## GeTiO4 (Pmmm)
rigid-ion Morse (force field) results
average volume per atom: 9.9 Å3/atom

## CdZnSSe (Pmm2, orthorhombic)
PBEsol results
average volume per atom: 23.8 Å3/atom

## Li₁₈Si₇Ge (P3m1, trigonal)
PBE results
average volume per atom: 15.2 Å3/atom

## RuIrCo (Imm2, orthorhombic)
MACE-MPA-0 (machine-learned potential) results
average volume per atom: 13.2 Å3/atom

## TNSe (Cmcm, orthorhombic)
PBE+D3(BJ) results
average volume per atom: 21.2 Å3/atom

## HfTiN (Pmn2₁, orthorhombic)
PBEsol results
average volume per atom: 13.6 Å3/atom

## Sn4S3Se5 (Pm)
PBE+D3(BJ) results
average volume per atom: 24.4 Å3/atom

## AlPN₂ (C2/m, monoclinic)
rev-vdW-DF2 results
average volume per atom: 12.4 Å3/atom